formula  symmetry  theory  surface energy [J/m^2]
Ta4O(100) slab  I4/mmm  DFT-PBEsol  2.26